Calculated properties

ordered GaTe0.375Se0.125S0.5, freestanding sheet by DFT-HSE06 (remark: doubtful: it includes the strain energy of another functional's geometry) → mixing energy relative to isostructural Ga2SeS and Ga2TeS sheets 3.390 meV per atom